Calculated properties

* amorphous SiO2 with 4.1 Si-CH3 per nm², C atom (in a molecule with no bond to the surface; bonded to H, C and N; 0.6 Å below the adsorbate-free surface's top heavy atom) of intact adsorbed imidazole, coverage 0.69 per nm²: HSE06 ΔSCF on r2SCAN+rVV10 geometries (remark: not checked against measurements; one small patch, and a learned potential made the glass) core-level C 1s binding-energy shift (relative to C bonded to H, C and N in gaseous imidazole, 1.37 and 1.37 Å from its heavy neighbours) -1.31 eV
* bare alpha-Al$_2$O$_3$ (0001), C atom (in C4H12NSi; bonded to 3 H and Si; one of 2 alike) of reacted SiMe2(NMe2)2 (split into C4H12NSi (on Al and O) and C2H6N (on Al)), adsorption density 0.73 nm⁻²: HSE06 ΔSCF on r2SCAN+rVV10 geometries (remark: not checked against measurements; other products may be lower) ΔBE(C 1s) relative to C bonded to 3 H and 1 Si in Me2Si(NMe2)2(g) -0.53 eV
* bare Ru(0001), C atom (bonded to 2 H, O and C; one of 4 alike) of intact adsorbed Si(OEt)4, coverage 0.99 per nm²: RPBE ΔSCF on r2SCAN+rVV10 geometries (remark: not checked against measurements; the hole is probably overscreened in this small cell) core-level C 1s binding-energy shift (relative to C bonded to 2 H, O and C in gaseous Si(OEt)4, after adding the adsorbate-free surface's work function) -0.29 eV
* bare m-HfO$_2$($\bar{1}$11) surface, C atom (in C2H6N; bonded to 3 H and N; C-N 1.46 Å) of reacted SiMe2(NMe2)2 (split into C4H12NSi (on Hf and O) and C2H6N (on Hf)), adsorption density 0.76 nm⁻²: r2SCAN ΔSCF on r2SCAN+rVV10 geometries (remark: not checked against measurements; other products may be lower) ΔBE(C 1s) relative to C bonded to 3 H and 1 N in Me2Si(NMe2)2(g) -0.85 eV, initial-state component of the C 1s chemical shift with respect to C with one N and 3 H neighbours in bis(dimethylamino)dimethylsilane vapour 0.38 eV, core-hole screening component of the C 1s XPS chemical shift (relative to C with 3 H and one N as bonded neighbors in SiMe2(NMe2)2 vapor) -1.23 eV